Calculated properties

compound & space group & case & theory & remark & result \\
\hline
BaMg(CO3)2 & R-3c & Mg on Ba's site, in the growth that favours it most & r2SCAN with HSE06 band edges & further charges may be stable & formation energy with Fermi level at valence band top (charge +1) 0.82 eV; formation energy with Fermi level at valence band top (charge 0) 1.90 eV \\
Ni$_2$ScSbO$_6$ & R3 & - & r2SCAN+U & - & calculated least direct gap 3.51 eV; calculated band gap with spin-orbit coupling 3.47 eV \\
Ga$_7$Se$_{10}$ & R32 & interstitial H, under the most favorable growth conditions for the defect & r2SCAN+rVV10 with HSE06 band edges & - & formation energy with Fermi level in mid gap 1.37 eV \\
Mg2SnGeN4 & Pmn21 & Mg vacancy & r2SCAN with HSE06 band edges & - & zero phonon line (electron capture at charge +2) 1.62 eV; relaxation energy (electron capture at charge +2) 0.39 eV; emission peak if radiative (electron capture at charge +2) 1.23 eV; emission width at 300 K (electron capture at charge +2) 0.43 eV \\
C2H10F10N2Np2 & C2/c & (110) surface, ending in half a plane of F over F & r2SCAN+rVV10 & - & moment within spheres of topmost atoms (Np) 2.46 μB \\
Y4Ga2O9 & P21/c & Ga vacancy, site 4e at 0.09 0.67 0.39 & r2SCAN with HSE06 band edges & further charges may be stable & unpaired electrons (charge +3) 0.00; unpaired electrons (charge +2) 1; unpaired electrons (charge +1) 0.00; unpaired electrons (charge 0) 1; unpaired electrons (charge -1) 0.00; unpaired electrons (charge -2) 1 \\
CePdAs & P6$_3$/mmc & - & r2SCAN & - & nearest neighbours (Pd–As) 2.53 Å; nearest neighbours (Ce–Pd) 3.20 Å \\
Ba2NbWN5 & Cmc21 & (100) surface, ending in Ba2NbWN5 over Ba2NbWN5 & r2SCAN & - & outer atoms move out from slab middle (Nb) -0.43 Å; outer atoms move out from slab middle (W) -0.12 Å \\